Calculated properties

r²SCAN+rVV10 gives the (20-1) surface of Sc5W2C7 (space group C2/m) an E_surf of 1.80 J/m2.

DFT-r2SCAN predicts that Pd5AlP (113) (space group P4/mmm) has an E_vac − EF of 4.88 eV.